Computed values

We ran optB88-vdW//rev-vdW-DF2 on the SiH2I2 adsorbate on a tetragonal WSi2(112) slab with Si termination and a pre-existing F adlayer of 14.5 atoms nm⁻² (1.24 nm² of surface per periodic cell) (remark: the same calculation in rev-vdW-DF2 missed its lab check on clean surfaces; the surface itself rearranges; the layer rearranges into a lower form than its reference; may include a further rebuilding of the surface) and found that its ΔE_ads (negative for stable adsorption) is -0.68 eV and its ΔE_ads relative to the clean surface (positive = weaker adsorption) is 0.02 eV.
When SiCl4 on IrSi(011) (axes b < a < c), Si termination, precovered with 10.2 P per nm² (1.57 nm² of surface per periodic cell) is calculated with RPBE//rev-vdW-DF2 (remark: the same calculation in rev-vdW-DF2 missed its lab check on clean surfaces), the ΔE_ads (negative for stable adsorption) is 0.26 eV and the ΔE_ads relative to the clean surface (positive = weaker adsorption) is -0.02 eV.